Calculated properties

P diffusion along the (21-31) twin boundary in hcp Ru | RPBE (remark: the same calculation in r2SCAN missed its lab check) | energy of the substitutional P above the most stable state of P there 0.21 eV | energy of the pair of substitutional P and a vacancy on Ru sites above the most stable state of P there 1.32 eV | energy of the P interstitial or interstitialcy above the most stable state of P there 0.00 eV